First-principles data

1. NaRbS (F-43m): PBEsol (remark: doubtful) hole eff. mass (directional harmonic avg.) 2.449 m_e
2. F6TaTl (R-3): rev-vdW-DF2 (remark: doubtful) hole eff. mass (directional harmonic avg.) 0.935 m_e
3. Hg3Se3TeZn (R3m): HSE06 hole eff. mass (directional harmonic avg.) 0.111 m_e
4. Na2NbO4Rb (I-42m): PBEsol (remark: doubtful) hole eff. mass (directional harmonic avg.) 3.849 m_e
5. K3PbSe3 (C2/m): PBEsol (remark: doubtful) hole eff. mass (directional harmonic avg.) 0.615 m_e
6. CsNa2RbSSe (Imm2): r2SCAN hole eff. mass (directional harmonic avg.) 1.274 m_e
7. Al4As3GaSb2 (R3m): PBEsol hole eff. mass (directional harmonic avg.) 0.160 m_e
8. H2TeZr (R3m): r2SCAN hole eff. mass (directional harmonic avg.) 0.275 m_e